Computed values

PBE0-D3(BJ)/SMD//B3LYP-D4 with no outer waters and a literature proton hydration energy predicts that the aqueous equilibrium [Si(C2H4NO2)(OH)3] + H2O ⇌ [Si(C2H4NO2)(OH)4]⁻ + H⁺ (ligand, in any protonation state: glycinate) (remark: the same calculation in ωB97M-V/SMD missed its lab check; the method's mean absolute error on like measurements is 4.1 log units) has a pKa (25 °C) of 10.7.